DFT results

[PBEsol] Zn6S4SeTe (#156), neutral missing Zn atom (v_Zn) (site 4 of 6), 36-atom cell: calculated maximum bandgap in the neighbourhood of the Fermi energy = 0.538 eV, calculated HOMO-LUMO energy gap ΔE_HL = 0.000 eV